DFT results

1. Cd2Hg2ZnTe5 (space group Imm2): Stillinger-Weber (force field) frequency of the lowest Γ-point optical mode (negative values denote imaginary frequencies) 32.05 cm-1
2. Sc2BiAlO6 (scandium bismuth aluminum oxide) (space group R3, rhombohedral): DFT-PBEsol atomic volume 11.8 Å3/atom